Calculated properties

At the r²SCAN + Boltzmann transport with a constant mean free path level, BaRh₂P₂ in I4/mmm, #139 (r2SCAN lattice parameters and atomic positions) (remark: this method missed its lab check) shows a 295 K Hall concentration (unsigned, from the mean Hall coefficient) of 5.16 ×10²² cm⁻³ and a Hall mobility per nanometre of carrier mean free path (T = 295 K) of 0.887 cm²/Vs. At the r²SCAN+rVV10//rev-vdW-DF2 level, the reaction Cu(hfac)2* → Cu(hfac)* + hfac* on Al-terminated θ-CuAl2(001) (hfac: hexafluoroacetylacetonate) (remark: the same calculation in rev-vdW-DF2 missed its lab check; it probably has a faster way to split) shows a transition-state energy relative to the adsorbed reactant of 0.54 eV and an ETS relative to the gas-phase reactant of -5.96 eV. At the HSE06 on r²SCAN geometries level, an O atom (neighbours Zn at 1.94 Å (which has 4 O), Zn at 1.95 Å (4 O), Zn at 2.06 Å (5 O), In at 2.51 Å (6 O); 3.32 Å from the defect) at an O vacancy (charge 0; the missing O was bonded to 2 In and 2 Zn; nearest metals In at 1.7 Å, Zn at 1.8 Å, In at 2.4 Å, Ga at 3.0 Å and Zn at 3.5 Å) in InGaZnO₄ in the amorphous phase (remark: such values missed their lab check; a learned potential made the glass; includes a lasting rearrangement of the glass) shows a ¹⁷O QCC (C_Q) of 4.18 MHz and an asymmetry ηQ of the quadrupole coupling tensor of 0.17. According to r2SCAN, B trapped at a vacancy of Si in WSi2 in I4/mmm (B next to 5 Si and 5 W) has a lowest of the three local vibrational mode energies of B (host atoms fixed) of 37 meV, a second-lowest of the three local vibrational mode energies of B (host atoms fixed) of 39 meV and a highest of the three localised-mode energies of boron (frozen host) of 39 meV. At the r²SCAN+rVV10 level, a Si dangling bond (backed by two Si and one Ge, a model of the Pb1 centre) near the interface of SiO₂/Si₀.₇₅Ge₀.₂₅(001) strained to Si (1.0 Å into the Si0.75Ge0.25 from interface 1, total charge 0, reaction: Si• + H2O → Si-OH + H) (remark: one path at one site in one model; the released atom ends up bonded, not free; an end point may not be fully relaxed; not checked against measurements) shows a forward energy barrier of 1.91 eV, a reverse barrier of 1.88 eV and an energy of the final state relative to the initial state of 0.03 eV. At the HSE06 level, fluorine interstitial (F_i) in amorphous In-Ga oxide with In:Ga = 2:1 (Fermi energy at EC, chemical potential set by ½F₂) (remark: a learned potential made the glass; not checked against measurements) shows a site-to-site variation (standard deviation) of ΔHf for the defect with charge -1 of 0.33 eV. According to ωB97M-V//ωB97X-D3(BJ), the gas-phase dissociative ionization e⁻ + Mo(CO)5(PH3) → Mo(CO)5⁺ + PH3 + 2 e⁻ (remark: not checked against measurements; far from the other functionals) has a thermodynamic threshold (T = 0 K) of 9.22 eV. At the r²SCAN+rVV10 level, a 4-atom Al cluster on Pt(111) (lowest form found, unreacted with the surface) (remark: this method missed its lab check; a larger cell may hold a lower, longer shape; rests on an intact structure that is metastable against reacting with the surface; the program warned about an electronic state) shows an energy per atom to break the cluster up completely into isolated adatoms on the surface of -0.12 eV, an energy to remove one atom from the cluster as an isolated adatom of -0.20 eV, a formation energy per atom with respect to bulk metal of -1.42 eV, a binding energy per atom relative to free atoms (positive = bound) of 5.16 eV and an energy required to break up into separate 2- and 2-atom clusters on the surface of -0.22 eV. According to rev-vdW-DF2//r²SCAN+rVV10, the reaction Cu* + Hacnac(g) → Cu vacancy holding 1 H + Cu(acnac)(g) (acnac = 4-iminopent-2-en-2-olate) at a top Cu atom (originally bonded to 1 O) on bare Cu2O(111) (1.24 nm² cell) (remark: r2SCAN+rVV10 missed its lab check on which materials etch; its electronic state is in doubt) has an overall reaction energy per atom removed of 1.38 eV. According to HSE06, the point defect Rhᵢ in silicon-I (total magnetic moment 2 μB for q = +1 and 1 μB for q = 0) (remark: such values missed their lab check) has a reorganisation energy λ for q = +1, starting at the q = 0 equilibrium geometry of 0.07 eV, a HR factor, q = +1, starting at the q = 0 geometry of 4.7, an effective phonon frequency ħΩ for charge state +1 in the +1/0 configuration coordinate diagram of 15 meV, a reorganisation energy λ for q = 0, starting at the q = +1 equilibrium geometry of 0.03 eV, a HR factor, q = 0, starting at the q = +1 geometry of 2.9 and an effective phonon frequency ħΩ for charge state 0 in the +1/0 configuration coordinate diagram of 11 meV. According to r²SCAN-D4/SMD//B3LYP-D4, the aqueous cleavage of the Si-O bond of Si(OH)2-O in the ring Si(OH)2O(SiH2O)2 (a cluster model of strained SiO2) by water (helped by H3PO4) (3 additional explicit H₂O, etchant at 1 mol L⁻¹, associative reaction path) (remark: this method missed its lab check; in ωB97M-V/SMD it lies below a neighboring minimum, so is no barrier from that side) has a relative Gibbs energy of TS2 (hydrogen transfer, 25 °C, separated reactants as zero) of 49.6 kJ/mol. At the HSE06 (relaxed in HSE06) + transition-state theory with r²SCAN prefactors level, interstitial H in amorphous In-Ga oxide (In:Ga = 3:1) (180-atom sample no. 7) (remark: a learned potential made the glass; the activation energy is too high, to judge by measurements) shows a diffusion activation energy of the defect (charge state +1, 100–400 °C) of 1.19 eV and a log10 of the Arrhenius prefactor of the diffusivity in cm²/s for charge +1 between 100 and 400 °C of -1.0.